Calculated properties

ωB97X-D3(BJ) predicts that gaseous SiCl3(hfac)⁻ (doublet, anion of: trichloro(hexafluoroacetylacetonato)silane) has a Hirshfeld spin population on the CF3C(O)CHC(O)CF3 ligand of 0.97.